Compound; Symmetry; Method; Bi-site Vzz [×10²¹ V/m²]; (Vxx − Vyy)/Vzz at the Bi site; Magnitude of the Bi quadrupole coupling constant [MHz]; Highest zero-field quadrupole resonance frequency of the Bi nuclei [MHz]; P-site Vzz [×10²¹ V/m²]; (Vxx − Vyy)/Vzz at the P site
Ba6Bi2PTe; P21/c, No. 14; r2SCAN+rVV10; -14.2; 0.88; 145; 22.6; 1.34; 0.89